DFT results

Compound; Space group; System; Method; Remark; Result; experiment
plutonium rhodium silicide PuRh2Si2; I4/mmm, No. 139; (100) biaxial strain, ε = +2%; rVV10; not the ground state; "density of states within about 0.2 eV of the Fermi level 1.159 states/eV per atom; spin polarisation near the Fermi level 61.67 %; largest spin moment on one atom 5.038 μB"; -
dicalcium aluminate; Immm, No. 71; -; DFT-r2SCAN; -; formation energy -2.98 eV/atom; Ca2Al2O5 (phase not stated): formation enthalpy -3.39 eV/atom (298 K)
pyrochlore bismuth stannate; Fd-3m, No. 227; -; DFT-PBEsol; -; electron effective mass 0.38 m_e; -
Pt2Sn3 intermetallic; R-3c, No. 167; -; DFT-PBEsol; -; energy relative to the P63/mmc structure 68.43 meV/atom; -
BeTl2GeTe4; Fmm2, No. 42; -; PET-MAD-S 1.6 (machine-learned potential); -; volume 30.3 Å³/atom; -
SrAg3Ga intermetallic; I4mm, No. 107; -; DFT-r2SCAN; -; formation energy -0.24 eV/atom; -
vanadium molybdenum platinum telluride VMo2PtTe8; P2/m, No. 10; -; rev-vdW-DF2; -; formation energy -0.14 eV/atom; -
rutile tungsten dioxide; P42/mnm, No. 136; -; DFT (LDA); -; "elastic constant C33 568.8 GPa; elastic constant C44 159.4 GPa; Poisson's ratio (Hill average) 0.296"; -